First-principles data

| crystal | space group | system | functional | remark | result |
|---|---|---|---|---|---|
| Al$_{2}$MgO$_{4}$ spinel | Fd-3m | - | GW (G₀W₀@r²SCAN) | - | calculated maximum gap around the Fermi energy 8.127 eV; calculated HOMO-LUMO energy gap ΔE$_{HL}$ 8.127 eV |
| Ta5VMo4 | P4/mmm | (110) surface, 9.0 Å film | WC | doubtful: it includes the strain energy of another functional's geometry | surface energy σ 2.96 J m-2 |
| Cu$_{4}$Ni$_{2}$Y | I4/mmm | (101) surface plane, film thickness 11.3 Å | HSE12s+SOC | - | calculated band gap E$_{g}$ 0.00 eV |
| Al$_{3}$Ga$_{2}$InSbP$_{5}$ | R3 | - | mBJ | - | harmonic mean of the directional hole effective masses 0.382 m0 |